Simulation summary

## (110)-oriented silicon with hydrogen surface termination outside the reaction site, band of the bend of SiH bonded to three Si (6 modes per cell) at the reacting site after the step AsH3(g) → AsH2* + H* (at two bonded surface atoms (bare Si and bare Si)), 1.3 nm² cell
DFT-PBEsol results
remark: not checked against measurements; the product may have lower forms
absolute IR intensity A per cell (E-field perpendicular to the surface): 3.8 km/mol